DFT results

Formula & Symmetry & System & Theory & Remark & Result \\
\hline
vapor-phase conversion of TaH(CH3)2Cl2 and BH3 into TaH2(CH3)Cl2 and BH2CH3 by exchange of ligands & - & - & transition-state theory with Eckart tunneling on PW6B95-D3(BJ)//ωB97X-D3(BJ) & not checked against measurements; in ωB97M-V at 300 °C it's limited by collisions, so only an upper bound; overstated, as the saddle lies below the reactants; the pair may be trapped as a complex & log10 k_HPL at 100 °C (k in cm³/molecule/s) -9.2; log10 k_HPL at 200 °C (k in cm³/molecule/s) -9.2; log10 k_HPL at 300 °C (k in cm³/molecule/s) -9.1; log10 k_HPL at 400 °C (k in cm³/molecule/s) -9.1 \\
N_O defect near the interface between amorphous HfO2 and the amorphous SiO2 beneath it & - & within a-HfO2, 1.3 Å beyond interface 1, first shell of 3 Hf & HSE & one site in one model; a metastable level; a nearby site is lower; a lower state of another sort isn't counted; includes a wider rearrangement of the stack; not converged with the cell's size; an unsure charge correction; this method missed its lab check & (+5/+4) charge transition level above the a-HfO2 VBM 1.97 eV; depth of the (+5/+4) defect level below the conduction band edge of amorphous HfO2 3.59 eV; (+5/+4) charge transition level above the a-SiO2 VBM 2.78 eV; depth of the (+5/+4) defect level below the conduction band edge of amorphous SiO2 4.69 eV; (+4/+3) charge transition level above the a-HfO2 VBM 1.71 eV; depth of the (+4/+3) defect level below the conduction band edge of amorphous HfO2 3.85 eV \\
amorphous In-Ga oxide (In:Ga = 3:1) & - & O atom (neighbours In at 2.07 Å (which has 5 O), In at 2.08 Å (5 O), In at 2.11 Å (5 O); 2.34 Å from the defect) at interstitial H (charge -1; as H on metal; nearest metals In at 1.8 Å, In at 2.1 Å, In at 2.3 Å, In at 2.8 Å and In at 3.5 Å) & r²SCAN & not checked against measurements; a learned potential made the glass; usually not the lowest form at this charge; without the cell's charged background, about 0.2 eV higher per unit of positive charge; with the core hole its sign may differ & initial-state chemical shift of the O 1s binding energy from its mean in the defect-free film -0.06 eV; initial-state O 1s core-level binding energy shift relative to the same atom in the defect-free structure -0.56 eV \\
amorphous In-Zn-O with In:Zn = 5:1 & - & In atom (bonded to 5 O; 3.74 Å from the defect) at interstitial H (charge -1; as a hydroxyl; nearest metals Zn at 2.5 Å, In at 2.7 Å, In at 2.9 Å, In at 2.9 Å and In at 3.1 Å) & r²SCAN & not checked against measurements; a learned potential made the glass; it may ionize in a larger cell; metals trap two of the electrons, and in HSE06 such forms are almost never as stable as charge +1; includes a lasting rearrangement of the glass; without the cell's charged background, about 0.2 eV higher per unit of positive charge; with the core hole its sign may differ & initial-state chemical shift of the In 1s binding energy from its mean in the defect-free film 0.20 eV; initial-state In 1s core-level binding energy shift relative to the same atom in the defect-free structure 0.23 eV \\
ordered Hf0.5Zr0.5O2 & Pc & Rh atom occupying a Hf lattice site (Rh_Hf), polar orthorhombic phase, Hf and Zr in alternate (001) planes, charge +1, spin 1, about C1 symmetry, nucleus: O with 1 Rh at 2.04 Å, 2 Zr at 2.14 to 2.27 Å and 1 Hf at 2.40 Å, 2.04 Å from the atom with the most spin & HSE & - & oxygen-17 hyperfine interaction tensor eigenvalue closest to zero -1.29 MHz; ¹⁷O A-tensor eigenvalue of intermediate magnitude -2.34 MHz; largest-magnitude principal value of the ¹⁷O hyperfine tensor -23.2 MHz; A_iso^core(¹⁷O) 5.28 MHz \\
WC & P-6m2 & WC-type crystal, [0001] tensile test, cell otherwise free to relax & r²SCAN & - & minimum eigenvalue of the acoustic tensor at 10% tensile strain 195.5 GPa; minimum eigenvalue of the acoustic tensor at 12.5% tensile strain 162.4 GPa \\
clean Pt(111) & - & ordered monolayer of the alkyne C14H26 (R-C≡CH → RCC* + ½ H2, R = dodecyl), packing density 5 molecules/nm², 1 per supercell & rev-vdW-DF2 & - & number of gauche defects in the tails 0 per cell; average number of bonds to the surface 5 per molecule; average C(molecule)–Pt(surface) bond distance 2.07 Å \\
bare Cu(111) & - & reaction NMe2* + H* → HNMe2 (ligand's removal by adsorbed hydrogen; following HNMe2 → NMe2* + H*), 0.88 nm² cell & rev-vdW-DF2//r²SCAN+rVV10 & not checked against measurements & Ea (relative to the path's starting point) 0.86 eV; reverse barrier from the adsorbed products 1.60 eV \\